| formula | space group | system | functional | remark | result |
|---|---|---|---|---|---|
| Ni2YMgSi2 (11-20) | No. 164 | t_film = 8.1 Å | BLYP | - | E_vac − E_F 3.47 eV |
| V14MoIr | P4/mmm | neutral Ir-on-V antisite (site 2 of 5), 32-atom cell, from the pure elements | HSE06 | doubtful: it includes the strain energy of another functional's geometry | E_form -2.49 eV |
| SnPb3SSe3 (0 1 0) | No. 8 | t_film = 10.6 Å | GGA-PBEsol | - | electron affinity (EA) 3.96 eV |
| W6Ta5Ti (0 0 1) | No. 71 | t_film = 6.8 Å | vdW-DF2 | doubtful: it includes the strain energy of another functional's geometry | surface formation energy 2.45 J/m^2 |
| NbTa2VC4 (11-20) | No. 160 | t_film = 4.6 Å | HSE06 | - | density of electronic states g(E) within roughly 0.2 eV on either side of the Fermi level 0.314 states/eV per atom |
| rock-salt lead monoselenide | No. 225 | Hf replacing Pb, 6.25% Hf doping | r²SCAN | - | a 6.159 Å; average distance from the dopant site to its 6 nearest neighbors 2.732 Å; change in average atomic volume -0.917 % |
| InPt2SrSb | No. 11 | - | r²SCAN+SOC | - | computed band gap 0.00 eV |
| MoSiGe | No. 107 | - | GGA-PBEsol | - | density of electronic states g(E) within roughly 0.4 eV on either side of the Fermi level 0.174 states/eV per atom |